According to DFT-HSE06, BaSrPtSi in R3m (remark: doubtful: it includes the strain energy of another functional's geometry) has an energy of formation of -0.7 eV/atom.

According to OFR2, Al₆CuNi₃ in Amm2, No. 38 has a volume of 13 Å³/atom.

According to rev-vdW-DF2, a sheet of AgHS in Aem2 (1 layer) has a mean electron mass of 0.42 m_e.

At the HSEsol level, the (110) N₅Sc₄Ti surface in I4/mmm, No. 139 (4.4 Å thick) (remark: doubtful: it includes the strain energy of another functional's geometry) shows a surface energy of 1.5 J/m2.

At the DFT-r2SCAN level, NiAs-type CuSn shows a lattice constant a of 4.138 Å and a lattice constant c of 5.013 Å. Measurements on CuSn (P63/mmc) find a = 4.19, c = 5.08 Å (NiAs type).

According to DFT-r2SCAN, HfNiSi₂Ti in Pmc2₁, No. 26 has a mean distance from Hf to its 15 nearest neighbours of 2.929 Å.

At the DFT-HSE06 level, Al₄As₄SeZn in R3m, No. 160 shows a theoretical smallest direct gap of 2.442 eV and a hole mass (harmonic mean over directions) of 0.330 m_e.

According to TM, a neutral Se-on-Te antisite (site 2 of 3) in W2SeTe3 in P-6m2 (48-atom cell, from the pure elements) (remark: doubtful: it includes the strain energy of another functional's geometry) has a defect formation energy of -0.6 eV.

At the DFT-r2SCAN level, a neutral N interstitial in Ta2Nb2VN5 in P-6m2 (40-atom cell) shows a largest shift of a host atom of 0.576 Å.

According to DFT-PBEsol, La3NiAlS7 in P63 (remark: not the ground state) has a largest spin moment on one atom of 1.192 μB.

According to MACE-MPA-0 (machine-learned potential), BaCaPbSe₄Sr in P2/m, No. 10 has a shear modulus (Hill average) of 25.47 GPa, a Young's modulus (Hill average) of 63.46 GPa, a highest zone-centre vibration of the computed cell of 169.7 cm⁻¹, an energy of mixing from Sr2CaPbSe4 and Ba2CaPbSe4 in the P2/m structure of 16.87 meV/atom, a Poisson's ratio (Hill average) of 0.246 and a longitudinal speed of sound in a polycrystal of 3.814 km/s.

At the mBEEF level, a neutral gold vacancy (V_Au) (next to 8 Au and 4 Nb) in AgAu₄Nb in P4/mmm, No. 123 (24-atom cell, chemical potentials of the pure elements) (remark: doubtful: it includes the strain energy of another functional's geometry) shows a defect formation energy of 1.7 eV.

At the HLE17 level, a bismuth dopant on a tellurium site (Bi_Te) (6-fold site) in La₂MoO₁₂Te₃ in Pnma, No. 62 (1-in-12 replacement) shows a net spin moment of the cell of 1 μB and a largest spin moment on one atom of 0.386 μB.

At the DFT (LDA) level, the (010) BGaInP₃ surface in Cm, No. 8 (3.7 Å thick) shows an ionization energy of 5.6 eV.

At the PBEsol+DMFT level, a neutral iron vacancy (V_Fe) (14-fold site) in Fe₈Zn in I4/mmm, No. 139 (27-atom supercell) shows a largest lasting moment of a d shell in the paramagnet of 1.988 μB and a largest instantaneous moment of a d shell of 2.461 μB.

According to DFT-r2SCAN, the (11-20) surface of MgSc2Se in R-3m (3.6 Å film) has a work function of 3.5 eV.